Calculated properties

Calculations on an O atom (bonded to 2 In and 1 Ga; 3.15 Å from the defect) at an O vacancy (charge 0; the missing O was bonded to 2 In and 1 Zn; nearest metals In at 1.8 Å, In at 1.9 Å, Zn at 2.0 Å, Ga at 3.0 Å and Zn at 3.4 Å) in amorphous InGaZnO₄ quenched at 3 K/ps with LAK on r²SCAN geometries (remark: such values missed their lab check; a learned potential made the glass) yield a quadrupole coupling C_Q of ¹⁷O of 4.59 MHz.